DFT results

1. Lu₃AsTe₂Cl₂ in No. 65: DFT-r2SCAN formation energy per atom -1.9 eV atom⁻¹